Computed values

Formula & Space group & Functional & Result \\
\hline
orthorhombic WPtPd & Imm2 & PET-OMAD-S (machine-learned potential) & atomic volume 14.8 Å³ per atom \\
cubic Sr2HfPbO6 & Fm-3m & revTPSS & m_e* 0.31 mₑ \\